With scalar-relativistic MP2, we obtain for the K–Br pair (neutral atoms, isolated) (lowest electronic state found, head-on collision, by centre-of-mass energy) (remark: not checked against measurements) a minimum internuclear distance at a collision energy of 1 eV of 1.975 Å, a minimum internuclear distance at a collision energy of 3 eV of 1.884 Å, a minimum internuclear distance at a collision energy of 10 eV of 1.680 Å, a minimum internuclear distance at a collision energy of 30 eV of 1.392 Å, a minimum internuclear distance at a collision energy of 100 eV of 1.063 Å and a minimum internuclear distance at a collision energy of 300 eV of 0.789 Å.

With r2SCAN+rVV10, we obtain for Mg-substituted rutile TiO2 (8-f.u. supercell, 1 Mg_Ti, 1 oxygen vacancy) (lowest arrangement found, (101) film clamped to the lattice of SnO2, space group P1, the ideal rutile cell's axes) (remark: not checked against measurements; for one orientation of the dopants) an a of 4.721 Å, a unit cell parameter b of 4.748 Å, a c-axis length of 2.964 Å, a cell volume divided by the number of formula units of 33.14 Å^3 and a largest absolute difference between a cell angle and 90° of 3.4 degrees.

Calculations on an O atom (bonded to 4 In; 2.69 Å from the defect) at an O vacancy holding two H (charge 0; as two H on metals; the missing O was bonded to 4 In; nearest metals In at 1.8 Å, In at 2.4 Å, In at 2.5 Å, In at 3.1 Å and In at 3.7 Å) in a-In2O3 with LAK on r2SCAN geometries (remark: such values missed their lab check; a learned potential made the glass) yield a ¹⁷O quadrupole coupling C_Q (eQV_zz/h) of -1.40 MHz.

With r²SCAN, we obtain for an O atom (bonded to 1 In and 2 Ga; 2.84 Å from the defect) at an O vacancy holding one H (charge +1; as H on metal; the missing O was bonded to 3 In and 1 Ga; nearest metals Ga at 1.7 Å, In at 2.2 Å, In at 2.5 Å, Ga at 3.3 Å and In at 3.4 Å) in amorphous indium gallium oxide with an atomic In:Ga ratio of 3:1 (remark: not checked against measurements; a learned potential made the glass; without the cell's charged background, about 0.2 eV higher per unit of positive charge; with the core hole its sign may differ) an initial-state oxygen 1s core-electron binding energy minus its mean value in the film without defects of 0.41 eV and an initial-state contribution to the O 1s binding energy shift, referenced to the same atom with no defect present of 0.08 eV.

With optB88-vdW//rev-vdW-DF2, we obtain for Ir(CH2CHCHCH2)Cp adsorbed on Ir(111) (remark: the same calculation in rev-vdW-DF2 missed its lab check) a formation energy (against Ir(CH2CHCHCH2)Cp(g)) of -1.06 eV and an E_form (ref. Ir(s), CH4(g), H2(g)) of 10.33 eV.

Calculations on a substitutional lead impurity at the carbon site in 4H-silicon carbide (4H polytype, hexagonal (h) C site, neutral, 1e20 defects/cm³) with r2SCAN + T-matrix and Boltzmann transport (remark: this method missed its lab check) yield a mean phonon-defect scattering rate τ⁻¹ at 2 THz from the force-constant perturbation V_K alone of 0.12 ns⁻¹, a mean phonon-defect scattering rate τ⁻¹ at 3 THz from the force-constant perturbation V_K alone of 0.65 ns⁻¹, a mean phonon-defect scattering rate τ⁻¹ at 4 THz from the force-constant perturbation V_K alone of 2.3 ns⁻¹, a mean phonon-defect scattering rate τ⁻¹ at 6 THz from the force-constant perturbation V_K alone of 20 ns⁻¹, a mean phonon-defect scattering rate τ⁻¹ at 8 THz from the force-constant perturbation V_K alone of 190 ns⁻¹ and a mean phonon-defect scattering rate τ⁻¹ at 12 THz from the force-constant perturbation V_K alone of 100 ns⁻¹.

With r2SCAN+rVV10, we obtain for polar orthorhombic (Pca21) HfO2 with Gd on 12.5% of the cation sites and Nb on 12.5% of the cation sites (stress-free, one quasi-random Hf24Gd4Nb4O64 cell) a mean strain-clamped static permittivity, electronic plus ionic of 24.3, a κ along the long axis a (static, fixed strain) of 21.0, a b-axis static k value at fixed strain of 26.5 and a polar-axis (c) static dielectric constant, strain-clamped of 25.3.

Calculations on an O atom (bonded to 2 In and 1 Zn; to 2 In and 1 Ga without the defect; 1.48 Å from the defect) at interstitial H (charge +1; as a hydroxyl; nearest metals Ga at 2.3 Å, Zn at 2.6 Å, In at 2.8 Å, In at 2.9 Å and In at 3.0 Å) in amorphous InGaZnO4 with r²SCAN (remark: such values missed their lab check; a learned potential made the glass; includes a lasting rearrangement of the glass) yield a ¹⁷O quadrupole coupling C_Q (eQV_zz/h) of 4.11 MHz and an EFG tensor asymmetry of 0.22.

Calculations on the Ge(GeH3)2(SiH3)-H + H2O2 reaction (aqueous Ge-H oxidation, cluster model of SiGe) (3 further explicit waters, etchant at 1 mol/L, one-step oxidation) with ωB97M-V/C-PCM//B3LYP-D4 (remark: this method missed its lab check) yield a Gibbs energy change ΔG for forming the prereaction complex from the separated reactants at 25 °C of 45.5 kJ/mol and a G(product complex) − G(separated reactants) at 25 °C of -321.1 kJ/mol.

Calculations on a C atom (bonded to 3 H and Si; one of 3 alike) of intact adsorbed SiMe3(OEt) on bare Ru(0001) (coverage 0.99 per nm²) with RPBE ΔSCF on r2SCAN+rVV10 geometries (remark: its lab check passed, but had no case like this; at best metastable, as a reacted form is lower; the hole is probably overscreened in this small cell; a charge-transfer final state, so the main line may lie higher) yield a C 1s binding energy (referenced to the Fermi level, calibrated to one measured line) of 285.10 eV.

Calculations on Si-doped wurtzite AlN with Si on 6.25% of cation sites and charge-compensating vacancies on 2.08% of cation sites ((0001) film at 0% biaxial strain, one quasi-random Al44Si3N48 cell) with GGA-PBEsol (remark: the same calculation in r2SCAN+rVV10 missed its lab check) yield an electromechanical coupling factor kt² of 7.7 %.

Calculations on SiH2Br2 on the Si-terminated (10-12) surface of TaSi2 with rev-vdW-DF2 (remark: this method missed its lab check on binding energies; some starts fell apart, so it may be short-lived) yield an adsorption Gibbs free energy ΔG_ads(T, p) at T = 200 °C and p = 10 Pa, harmonic approximation of 0.28 eV, an adsorption Gibbs free energy ΔG_ads(T, p) at T = 300 °C and p = 10 Pa, harmonic approximation of 0.54 eV and an adsorption Gibbs free energy ΔG_ads(T, p) at T = 400 °C and p = 10 Pa, harmonic approximation of 0.80 eV.

Calculations on P_Ta in Al3Ta(110) (Al-terminated, site depth 1.3 Å) (P relaxes off the site) with rev-vdW-DF2 yield a height of P relative to the top atomic plane of the clean surface of 0.21 Å, a P displacement from the ideal lattice site of 1.60 Å, a distance from the phosphorus atom to its nearest aluminum neighbor of 2.44 Å, a Bader net atomic charge Q(P) of -1.70 e and a max. host atom displacement of 0.27 Å.

With HSE06 ΔSCF, we obtain for a Si atom (bonded to 3 Si at 2.31 to 2.40 Å; 0.0 Å from the defect's centre; 0.7 Å into the Si from the interface) at a Si dangling bond (backed by three Si, a centre of the Pb family) (charge -1; 0.7 Å into the Si from the interface) in a stack of SiO2 on Si(001) under 1.5% biaxial tension (remark: atoms' shifts narrowly missed their lab check; one small model of the interface; the frozen core made Si's shifts 12% too large in test molecules) a Si 2p binding energy minus its mean over interior atoms of the silicon without the defect of -1.61 eV.

Calculations on the gas-phase ligand exchange Rh(hfac)(CO)2 + AlH3 → RhH(CO)2 + AlH2(hfac) (hfac: hexafluoroacetylacetonate) with PBE0-D3(BJ)//ωB97X-D3(BJ) (remark: not checked against measurements) yield a singlet TS enthalpy at 298 K with respect to the isolated reactants (step 2 of 2) of -122.1 kJ/mol.

Calculations on In-substituted Si3Ge (P-4m2, 12.5% of the Ge sublattice, dopant concentration 1.5×10²¹ cm⁻³) (ordered alloy, periodic array of neutral dopants, at the undoped r2SCAN lattice, no spin-orbit coupling) with TASK on r2SCAN geometries (remark: not checked against measurements; the mass is rough, as the band is strongly mixed) yield a carrier group velocity at the Fermi surface divided by that of the pristine host band, corrected for the array's zone folding of 0.98.